Calculated properties

Task: estimate the DFT-HSE06 result for Pb2CdBeSe4 in P3m1.
Answer: theoretical E$_g$^dir 1.558 eV and orientationally averaged effective hole mass (harmonic average) 0.762 m0

Q: What does r2SCAN+D4 give for AlGa$_4$NP$_4$ in R3m (under biaxial strain of -4.5% in the (0001) plane)?
A: The theoretical E$_g$^dir is 0.208 eV.

Q: What does vdW-DF2 give for ZnTiF$_6$ (zinc fluorotitanate) in Fm-3m (at 4 GPa)?
A: The theoretical E$_g$^dir is 4.136 eV.

Q: What does RS-DDH give for MoCl$_6$ in P-31m (at 2 GPa)?
A: The theoretical E$_g$^dir is 1.803 eV.